Relaxed structures from a DFT study of interstitial O at the perfect basal screw dislocation in AlN (P63mc)

They can include metastable forms and reference structures, such as a clean host or a free molecule. Learned potentials proposed many of the starting structures, and made any amorphous part.

The defect in the perfect supercell (Al288N288O, charge +2, net moment 1 μB), relaxed in r2SCAN:
577
Lattice="16.144 -14.9349 0 16.144 14.9349 0 0 0 12.4276" pbc="T T T"
N 17.956 -13.109 0
Al 14.342 -12.462 0
N 14.351 -10.565 -0.001
N 19.732 -10.574 -0.001
Al 12.556 -9.973 -0.001
Al 17.942 -9.966 -0.001
N 12.558 -8.074 0
N 17.938 -8.072 0
N 23.318 -8.057 -0.001
Al 8.972 -7.486 0
Al 14.352 -7.484 0
Al 19.731 -7.476 0
N 8.97 -5.583 -0.001
N 14.351 -5.585 0
N 19.729 -5.579 0
N 25.107 -5.577 -0.001
Al 7.18 -4.998 -0.001
Al 12.559 -4.997 0
Al 17.936 -4.989 -0.001
Al 23.313 -4.99 -0.001
N 7.176 -3.092 -0.001
N 12.559 -3.096 0
N 17.936 -3.09 0
N 23.311 -3.09 -0.001
N 28.68 -3.099 -0.001
Al 3.501 -2.865 -0.001
Al 8.978 -2.507 0
Al 14.352 -2.505 0
Al 19.728 -2.501 0
Al 25.103 -2.503 0
O 3.015 -1.087 -0.001
N 8.991 -0.605 -0.001
N 14.354 -0.605 0
N 19.73 -0.6 -0.001
N 25.105 -0.602 -0.001
N 30.471 -0.612 0
N 4.113 -0.263 0
Al 1.517 -0.02 0
Al 7.213 -0.008 -0.001
Al 12.564 -0.018 0
Al 17.937 -0.014 -0.001
Al 23.313 -0.013 -0.001
Al 28.677 -0.019 -0.001
N 7.181 1.893 -0.001
N 12.556 1.883 -0.001
N 17.937 1.888 -0.001
N 23.316 1.889 -0.001
N 28.696 1.882 -0.001
Al 3.611 2.465 -0.001
Al 8.983 2.479 0
Al 14.35 2.469 0
Al 19.73 2.476 -0.001
Al 25.11 2.474 -0.001
N 8.972 4.377 -0.001
N 14.345 4.369 -0.001
N 19.729 4.38 -0.001
N 25.113 4.374 -0.001
Al 7.186 4.988 -0.001
Al 12.552 4.959 -0.001
Al 17.935 4.962 -0.001
Al 23.32 4.96 -0.001
N 12.546 6.859 -0.001
N 17.932 6.872 -0.001
N 23.321 6.861 -0.001
Al 14.339 7.44 0
Al 8.967 7.46 0
Al 19.727 7.454 -0.001
N 14.336 9.341 -0.001
N 19.716 9.387 -0.001
Al 12.542 9.935 -0.001
Al 17.866 9.85 0
N 17.826 11.726 -0.001
Al 14.325 12.415 -0.001
N 17.045 -10.571 1.548
N 15.245 -13.057 1.552
Al 17.039 -12.463 1.561
N 11.66 -10.562 1.553
Al 15.247 -9.974 1.552
Al 20.63 -9.967 1.554
N 9.867 -8.072 1.553
N 15.249 -8.076 1.552
N 20.626 -8.07 1.552
Al 11.662 -7.485 1.553
Al 17.04 -7.478 1.552
Al 22.419 -7.475 1.554
N 6.285 -5.59 1.554
N 11.662 -5.585 1.553
N 17.04 -5.581 1.552
N 22.417 -5.577 1.554
Al 9.87 -4.998 1.553
Al 15.247 -4.993 1.553
Al 20.624 -4.988 1.553
Al 26.001 -4.991 1.554
N 4.485 -3.115 1.552
N 9.869 -3.096 1.553
N 15.247 -3.093 1.553
N 20.624 -3.089 1.553
N 25.998 -3.092 1.554
Al 6.287 -2.512 1.554
Al 11.665 -2.508 1.554
Al 17.04 -2.503 1.553
Al 22.416 -2.501 1.553
Al 27.789 -2.508 1.555
N 0.818 -0.63 1.588
N 6.361 -0.606 1.588
N 11.67 -0.607 1.554
N 17.042 -0.602 1.553
N 22.418 -0.6 1.553
N 27.791 -0.606 1.556
Al 9.884 -0.017 1.556
Al 15.25 -0.016 1.553
Al 20.625 -0.012 1.552
Al 25.998 -0.015 1.554
Al 31.325 -0.022 1.577
N 9.87 1.884 1.555
N 15.247 1.885 1.553
N 20.626 1.889 1.552
N 26.006 1.886 1.553
N 4.52 1.953 1.592
Al 6.321 2.519 1.56
Al 11.665 2.472 1.554
Al 17.04 2.473 1.553
Al 22.419 2.476 1.553
Al 27.798 2.473 1.553
N 6.29 4.401 1.553
N 11.658 4.372 1.554
N 17.038 4.376 1.552
N 22.42 4.379 1.553
Al 9.867 4.967 1.554
Al 15.24 4.953 1.554
Al 20.627 4.964 1.552
Al 26.01 4.961 1.553
N 9.86 6.866 1.554
N 15.233 6.851 1.555
N 20.625 6.873 1.551
Al 11.653 7.45 1.554
Al 17.025 7.425 1.565
Al 22.427 7.443 1.554
N 17.012 9.318 1.575
N 11.65 9.35 1.554
Al 15.221 9.922 1.559
Al 20.641 9.904 1.578
N 15.21 11.823 1.56
Al 16.996 12.391 1.563
Al 4.659 0.102 1.747
N 17.943 -13.055 3.105
Al 14.345 -12.461 3.109
N 14.352 -10.564 3.106
N 19.728 -10.542 3.113
Al 12.556 -9.973 3.106
Al 17.933 -9.964 3.107
N 12.558 -8.074 3.106
N 17.934 -8.069 3.105
N 23.316 -8.062 3.11
Al 8.971 -7.487 3.107
Al 14.352 -7.484 3.106
Al 19.729 -7.478 3.106
N 8.972 -5.585 3.107
N 14.352 -5.585 3.106
N 19.728 -5.58 3.106
N 25.106 -5.578 3.107
Al 7.181 -5 3.111
Al 12.559 -4.997 3.107
Al 17.936 -4.991 3.106
Al 23.313 -4.989 3.107
N 7.177 -3.098 3.108
N 12.559 -3.096 3.107
N 17.936 -3.091 3.106
N 23.311 -3.089 3.107
N 28.681 -3.099 3.11
Al 3.582 -2.51 3.099
Al 8.978 -2.513 3.109
Al 14.352 -2.506 3.107
Al 19.728 -2.501 3.106
Al 25.103 -2.503 3.108
N 3.595 -0.599 3.098
N 9.003 -0.611 3.118
N 14.355 -0.605 3.107
N 19.73 -0.601 3.106
N 25.105 -0.602 3.108
N 30.462 -0.614 3.125
Al 1.783 -0.018 3.103
Al 7.236 -0.011 3.141
Al 12.564 -0.018 3.108
Al 17.937 -0.014 3.106
Al 23.312 -0.013 3.106
Al 28.676 -0.017 3.115
N 7.19 1.889 3.114
N 12.558 1.883 3.107
N 17.937 1.888 3.106
N 23.316 1.888 3.106
N 28.697 1.883 3.107
Al 3.582 2.509 3.131
Al 8.985 2.481 3.112
Al 14.351 2.47 3.108
Al 19.731 2.474 3.106
Al 25.11 2.474 3.107
N 8.97 4.378 3.108
N 14.346 4.37 3.109
N 19.731 4.377 3.106
N 25.113 4.375 3.106
Al 7.181 4.979 3.113
Al 12.554 4.96 3.108
Al 17.936 4.954 3.11
Al 23.319 4.961 3.108
N 12.548 6.86 3.108
N 17.934 6.853 3.112
N 23.32 6.862 3.108
Al 14.34 7.443 3.11
Al 19.726 7.44 3.112
Al 8.966 7.458 3.108
N 14.334 9.343 3.114
N 19.724 9.343 3.114
Al 12.542 9.936 3.11
Al 17.928 9.926 3.109
N 17.933 11.836 3.1
Al 14.326 12.419 3.115
N 15.246 -13.056 4.659
Al 17.037 -12.463 4.662
N 11.66 -10.562 4.66
N 17.041 -10.564 4.659
Al 15.246 -9.973 4.66
Al 20.629 -9.957 4.665
N 9.867 -8.073 4.66
N 15.247 -8.074 4.66
N 20.626 -8.063 4.661
Al 11.662 -7.486 4.66
Al 17.039 -7.48 4.66
Al 22.419 -7.473 4.662
N 6.275 -5.583 4.66
N 11.662 -5.586 4.66
N 17.04 -5.581 4.66
N 22.417 -5.576 4.66
Al 9.87 -4.999 4.662
Al 15.247 -4.994 4.66
Al 20.623 -4.989 4.659
Al 26 -4.992 4.661
N 4.481 -3.091 4.654
N 9.87 -3.098 4.662
N 15.248 -3.094 4.66
N 20.623 -3.089 4.66
N 25.998 -3.092 4.662
Al 6.28 -2.509 4.66
Al 11.665 -2.509 4.661
Al 17.041 -2.503 4.66
Al 22.415 -2.501 4.66
Al 27.789 -2.507 4.663
N 0.895 -0.61 4.657
N 6.282 -0.603 4.661
N 11.673 -0.608 4.664
N 17.043 -0.603 4.659
N 22.417 -0.6 4.659
N 27.789 -0.606 4.665
Al 4.486 -0.016 4.682
Al 9.888 -0.016 4.669
Al 15.251 -0.017 4.66
Al 20.624 -0.013 4.659
Al 25.998 -0.015 4.662
Al 31.382 -0.022 4.662
N 4.487 1.883 4.664
N 9.873 1.884 4.663
N 15.248 1.883 4.66
N 20.626 1.888 4.66
N 26.006 1.886 4.66
Al 6.284 2.481 4.663
Al 11.666 2.474 4.662
Al 17.041 2.471 4.66
Al 22.419 2.474 4.66
Al 27.8 2.473 4.661
N 6.277 4.379 4.66
N 11.658 4.373 4.661
N 17.038 4.371 4.661
N 22.422 4.375 4.66
Al 9.866 4.966 4.662
Al 15.245 4.958 4.66
Al 20.628 4.96 4.661
Al 26.01 4.961 4.66
N 9.86 6.865 4.661
N 15.242 6.859 4.661
N 20.628 6.861 4.662
Al 17.035 7.445 4.662
Al 22.422 7.448 4.661
Al 11.653 7.451 4.661
N 17.033 9.348 4.662
N 11.649 9.351 4.662
Al 15.237 9.933 4.661
Al 20.626 9.937 4.663
N 15.24 11.836 4.66
Al 17.033 12.422 4.66
N 17.938 -13.054 6.213
Al 14.347 -12.465 6.213
N 14.351 -10.565 6.213
N 19.731 -10.559 6.213
Al 12.557 -9.974 6.213
Al 17.936 -9.969 6.213
N 12.558 -8.074 6.213
N 17.936 -8.071 6.214
N 23.314 -8.068 6.213
Al 8.97 -7.486 6.213
Al 14.351 -7.484 6.214
Al 19.728 -7.474 6.214
N 8.968 -5.585 6.213
N 14.352 -5.584 6.214
N 19.728 -5.577 6.213
N 25.104 -5.58 6.213
Al 7.176 -4.998 6.213
Al 12.56 -4.997 6.213
Al 17.935 -4.99 6.214
Al 23.312 -4.988 6.213
N 7.175 -3.094 6.213
N 12.56 -3.097 6.214
N 17.935 -3.091 6.213
N 23.31 -3.089 6.213
N 28.692 -3.095 6.213
Al 3.582 -2.516 6.213
Al 8.973 -2.51 6.213
Al 14.354 -2.507 6.214
Al 19.728 -2.502 6.213
Al 25.102 -2.502 6.213
N 3.58 -0.613 6.213
N 8.975 -0.606 6.213
N 14.358 -0.607 6.213
N 19.73 -0.601 6.213
N 25.102 -0.602 6.213
N 30.489 -0.609 6.213
Al 1.785 -0.019 6.213
Al 7.185 -0.014 6.213
Al 12.57 -0.018 6.213
Al 17.938 -0.016 6.213
Al 23.311 -0.013 6.213
Al 28.692 -0.019 6.213
N 7.179 1.885 6.213
N 12.561 1.883 6.213
N 17.937 1.885 6.213
N 23.316 1.887 6.213
N 28.699 1.882 6.213
Al 3.586 2.48 6.214
Al 8.974 2.477 6.213
Al 14.353 2.472 6.213
Al 19.73 2.473 6.213
Al 25.109 2.474 6.213
N 8.967 4.376 6.213
N 14.348 4.372 6.213
N 19.73 4.374 6.213
N 25.113 4.375 6.213
Al 7.175 4.969 6.213
Al 12.556 4.962 6.213
Al 17.936 4.959 6.213
Al 23.319 4.962 6.213
N 12.551 6.862 6.213
N 17.936 6.861 6.213
N 23.319 6.863 6.213
Al 14.344 7.447 6.213
Al 19.729 7.448 6.213
Al 8.963 7.456 6.213
N 14.341 9.349 6.213
N 19.727 9.353 6.213
Al 12.547 9.938 6.213
Al 17.931 9.934 6.213
N 17.933 11.837 6.213
Al 14.341 12.424 6.213
Al 4.486 -0.016 7.745
N 15.247 -13.056 7.768
Al 17.037 -12.463 7.765
N 11.66 -10.562 7.767
N 17.041 -10.564 7.768
Al 15.246 -9.973 7.766
Al 20.629 -9.957 7.762
N 9.867 -8.073 7.766
N 15.248 -8.074 7.767
N 20.626 -8.063 7.766
Al 11.662 -7.486 7.767
Al 17.039 -7.48 7.767
Al 22.419 -7.473 7.765
N 6.275 -5.583 7.767
N 11.662 -5.586 7.767
N 17.04 -5.581 7.767
N 22.417 -5.576 7.766
Al 9.87 -4.999 7.765
Al 15.248 -4.994 7.767
Al 20.623 -4.989 7.767
Al 26 -4.992 7.765
N 4.481 -3.091 7.772
N 9.87 -3.098 7.764
N 15.248 -3.094 7.768
N 20.623 -3.089 7.767
N 25.998 -3.092 7.765
Al 6.28 -2.509 7.767
Al 11.665 -2.509 7.766
Al 17.041 -2.504 7.768
Al 22.415 -2.501 7.767
Al 27.789 -2.507 7.763
N 0.895 -0.61 7.769
N 6.282 -0.603 7.766
N 11.673 -0.608 7.763
N 17.043 -0.603 7.767
N 22.417 -0.6 7.767
N 27.789 -0.606 7.761
Al 9.888 -0.016 7.758
Al 15.251 -0.018 7.767
Al 20.624 -0.013 7.767
Al 25.998 -0.015 7.764
Al 31.382 -0.022 7.764
N 4.487 1.883 7.763
N 9.873 1.884 7.763
N 15.248 1.883 7.767
N 20.626 1.888 7.767
N 26.006 1.886 7.766
Al 6.283 2.481 7.763
Al 11.666 2.474 7.765
Al 17.041 2.471 7.766
Al 22.419 2.474 7.766
Al 27.8 2.473 7.766
N 6.276 4.379 7.767
N 11.658 4.373 7.765
N 17.038 4.371 7.765
N 22.422 4.375 7.766
Al 9.866 4.966 7.765
Al 15.245 4.958 7.766
Al 20.628 4.96 7.765
Al 26.01 4.961 7.767
N 9.86 6.865 7.766
N 15.242 6.859 7.766
N 20.628 6.861 7.765
Al 17.035 7.445 7.764
Al 22.422 7.448 7.766
Al 11.653 7.451 7.765
N 17.033 9.348 7.764
N 11.649 9.351 7.764
Al 15.237 9.933 7.766
Al 20.626 9.937 7.764
N 15.24 11.836 7.767
Al 17.033 12.422 7.766
N 17.943 -13.055 9.322
Al 14.345 -12.461 9.318
N 14.352 -10.564 9.321
N 19.728 -10.543 9.313
Al 12.557 -9.974 9.32
Al 17.933 -9.963 9.319
N 12.558 -8.074 9.321
N 17.934 -8.069 9.322
N 23.316 -8.062 9.317
Al 8.971 -7.487 9.319
Al 14.352 -7.484 9.321
Al 19.729 -7.478 9.321
N 8.972 -5.585 9.319
N 14.352 -5.585 9.321
N 19.729 -5.58 9.321
N 25.106 -5.578 9.32
Al 7.181 -5 9.316
Al 12.559 -4.997 9.32
Al 17.936 -4.991 9.321
Al 23.312 -4.989 9.32
N 7.177 -3.098 9.319
N 12.559 -3.096 9.32
N 17.936 -3.091 9.321
N 23.311 -3.089 9.32
N 28.681 -3.099 9.316
Al 3.582 -2.51 9.328
Al 8.978 -2.513 9.318
Al 14.353 -2.506 9.32
Al 19.728 -2.501 9.321
Al 25.103 -2.503 9.319
N 3.596 -0.599 9.329
N 9.003 -0.611 9.309
N 14.355 -0.605 9.32
N 19.73 -0.601 9.321
N 25.105 -0.602 9.319
N 30.462 -0.613 9.302
Al 1.783 -0.018 9.323
Al 7.236 -0.011 9.285
Al 12.564 -0.018 9.319
Al 17.938 -0.014 9.321
Al 23.312 -0.013 9.32
Al 28.676 -0.017 9.312
N 7.19 1.889 9.313
N 12.558 1.883 9.319
N 17.937 1.888 9.321
N 23.316 1.888 9.32
N 28.697 1.884 9.32
Al 3.581 2.509 9.296
Al 8.985 2.481 9.315
Al 14.351 2.47 9.319
Al 19.731 2.474 9.321
Al 25.109 2.474 9.32
N 8.97 4.378 9.318
N 14.346 4.37 9.318
N 19.731 4.377 9.321
N 25.113 4.375 9.32
Al 7.18 4.979 9.314
Al 12.553 4.96 9.319
Al 17.936 4.954 9.317
Al 23.319 4.961 9.319
N 12.547 6.86 9.319
N 17.934 6.853 9.315
N 23.32 6.862 9.319
Al 14.34 7.443 9.317
Al 19.726 7.44 9.314
Al 8.966 7.458 9.319
N 14.334 9.343 9.313
N 19.724 9.343 9.313
Al 12.542 9.936 9.317
Al 17.928 9.926 9.317
N 17.933 11.836 9.326
Al 14.326 12.42 9.311
Al 4.659 0.102 10.68
N 0.818 -0.63 10.839
N 6.361 -0.606 10.839
Al 31.325 -0.022 10.85
N 4.52 1.953 10.835
Al 20.641 9.904 10.848
N 15.245 -13.058 10.875
Al 17.04 -12.463 10.865
N 11.66 -10.562 10.874
N 17.045 -10.572 10.878
Al 15.247 -9.974 10.875
Al 20.63 -9.967 10.873
N 9.867 -8.072 10.874
N 15.249 -8.076 10.874
N 20.626 -8.07 10.875
Al 11.662 -7.485 10.874
Al 17.04 -7.478 10.875
Al 22.419 -7.475 10.873
N 6.285 -5.59 10.873
N 11.662 -5.585 10.874
N 17.04 -5.581 10.875
N 22.417 -5.577 10.873
Al 9.87 -4.998 10.873
Al 15.247 -4.993 10.874
Al 20.624 -4.988 10.874
Al 26.001 -4.991 10.873
N 4.485 -3.115 10.874
N 9.869 -3.096 10.874
N 15.247 -3.093 10.874
N 20.624 -3.089 10.874
N 25.998 -3.092 10.873
Al 6.287 -2.512 10.873
Al 11.665 -2.508 10.873
Al 17.04 -2.503 10.874
Al 22.416 -2.501 10.874
Al 27.789 -2.508 10.872
N 11.67 -0.607 10.873
N 17.042 -0.602 10.874
N 22.418 -0.6 10.874
N 27.791 -0.606 10.871
Al 9.884 -0.017 10.871
Al 15.25 -0.016 10.874
Al 20.625 -0.012 10.874
Al 25.998 -0.015 10.873
N 9.87 1.884 10.872
N 15.247 1.885 10.873
N 20.626 1.889 10.874
N 26.006 1.886 10.873
Al 6.321 2.519 10.866
Al 11.665 2.473 10.873
Al 17.04 2.473 10.874
Al 22.419 2.476 10.873
Al 27.798 2.473 10.873
N 6.29 4.4 10.873
N 11.658 4.372 10.873
N 17.038 4.376 10.874
N 22.42 4.379 10.873
Al 9.867 4.967 10.873
Al 15.24 4.953 10.873
Al 20.627 4.964 10.874
Al 26.01 4.961 10.874
N 9.86 6.866 10.873
N 15.233 6.851 10.872
N 20.625 6.873 10.876
Al 11.653 7.45 10.873
Al 17.025 7.425 10.861
Al 22.428 7.442 10.873
N 17.012 9.318 10.852
N 11.65 9.35 10.873
Al 15.221 9.922 10.867
N 15.21 11.823 10.866
Al 16.996 12.391 10.864
